Task: estimate the GAM result for Pd5Pt5Ru2 (Pmma) (2/2 SL).
Answer: average DOS within approximately ±0.4 eV of the Fermi level 1.667 states/eV per atom

Q: What does optB88-vdW give for NiPtZn6 (P4/nmm) (2/2 SL)?
A: The average DOS within approximately ±0.4 eV of the Fermi level is 0.266 states/eV per atom.

Q: What does HSE06+D3(BJ) give for HfTiSeTe3 (Pm)?
A: The average DOS within approximately ±0.4 eV of the Fermi level is 0.222 states/eV per atom.

Task: estimate the SCAN result for HfZrTi2Te8 (P2/m) (1/1 SL) (remark: doubtful: the k-mesh, or the interpolation on it, may be too coarse).
Answer: average DOS within approximately ±0.4 eV of the Fermi level 0.384 states/eV per atom

Task: estimate the mBEEF result for GaAlO2 (R-3m).
Answer: average DOS within approximately ±0.4 eV of the Fermi level 0.031 states/eV per atom

Q: What does DFT (LDA) give for SrNi2Ge (Pmmn) (remark: doubtful: the average over energy may be far from the value at the Fermi level itself, and can even change the other way)?
A: The average DOS within approximately ±0.4 eV of the Fermi level is 0.509 states/eV per atom.

Q: What does DFT-PBEsol give for TiPdAu (Cmme) (2/2 SL)?
A: The average DOS within approximately ±0.4 eV of the Fermi level is 0.514 states/eV per atom.

Task: estimate the DFT-PBEsol result for ZnSnGePAs (P1).
Answer: average DOS within approximately ±0.4 eV of the Fermi level 0.100 states/eV per atom